formula & space group & case & theory & remark & result \\
\hline
uranyl metaborate (UB$_{2}$O$_{6}$) & C2/c, No. 15 & - & r²SCAN+rVV10 & - & avg. on-site spring constant k of U 755 N/m; avg. on-site spring constant k of B 667 N/m; avg. on-site spring constant k of O 373 N/m \\
AgGeBO4 & I-4 & - & DFT-r2SCAN & signs depend on the cell's orientation & second-order NLO tensor element d$_{31}$ 2.31 pm/V; second-order NLO tensor element d$_{14}$ -0.85 pm/V \\
ZrCl3 & C2/m & - & r²SCAN+rVV10 and r²SCAN & - & average ħω_LO 32 meV \\
lithium iron dioxide (LiFeO$_{2}$) & Pna2$_{1}$, No. 33 & absolute temperature 300 K & r²SCAN+U & - & cubic force at classical thermal amplitudes (% of harmonic) 20; percent of heat-carrying phonon scattering due to four-phonon processes 5; Wigner coherence term as a percentage of total κ$_{L}$ 1 \\
Mg(H$_{2}$PO$_{4}$)$_{2}$·2H$_{2}$O & P2$_{1}$/c, No. 14 & - & r²SCAN+rVV10 & - & RMS atomic displacement (P, a axis, 298 K) 0.092 Å; rms displacement of P along the b axis at 298 K 0.085 Å; root mean square atomic displacement (P, ∥ c, 298 K) 0.076 Å; RMS atomic displacement (O, a axis, 298 K) 0.117 Å; rms displacement of O along the b axis at 298 K 0.119 Å; root mean square atomic displacement (O, ∥ c, 298 K) 0.108 Å \\
ordered GaSb$_{0.5}$P$_{0.5}$ & P$\bar{4}$m2, No. 115 & electron carriers & HSE06 + spin-orbit coupling & - & Seebeck coefficient α for a doping density of 1e+18/cm³ at 600 K -414 μV/K; Seebeck coefficient α for a doping density of 1e+19/cm³ at 600 K -239 μV/K; Seebeck coefficient α for a doping density of 1e+20/cm³ at 600 K -110 μV/K \\
Cu$_{6}$CrO$_{8}$ & Pm$\bar{3}$, No. 200 & - & r²SCAN+U & - & centroid of the Cu-projected phonon DOS 226 cm⁻¹; centroid of the Cr-projected phonon DOS 250 cm⁻¹; centroid of the O-projected phonon DOS 452 cm⁻¹ \\
Cu$_{2}$In$_{2}$SiS$_{6}$ & Cc, No. 9 & - & DFT-r2SCAN & - & static dielectric constant 12.0 \\
Hf$_{3}$Ge$_{2}$ & P4/mbm, No. 127 & absolute temperature 300 K & DFT-r2SCAN & - & median MFP of heat-carrying phonons 78 nm; median speed of heat-carrying phonons 2.5 km s⁻¹; median lifetime of heat-carrying phonons 32 ps \\
strontium oxide chloride (Sr$_{4}$OCl$_{6}$) & P6$_{3}$mc, No. 186 & - & r²SCAN and r²SCAN+rVV10 & signs depend on the cell's orientation & electronic contribution to the Pockels coefficient r$_{51}$ 0.02 pm/V; electronic contribution to the Pockels coefficient r$_{33}$ -0.08 pm/V; electronic contribution to the Pockels coefficient r$_{13}$ 0.02 pm/V \\
Ca2SnS4 & Pnma & - & r²SCAN+rVV10 & - & mean atomic volume 26.4 Å³ per atom \\
ordered ZnSn$_{0.5}$Si$_{0.5}$N$_{2}$ & Pmn2$_{1}$, No. 31 & electron carriers & HSE06 + spin-orbit coupling & - & Seebeck coefficient α for a doping density of 1e+18/cm³ at 900 K -461 μV/K; Seebeck coefficient α for a doping density of 1e+19/cm³ at 900 K -267 μV/K; Seebeck coefficient α for a doping density of 1e+20/cm³ at 900 K -105 μV/K \\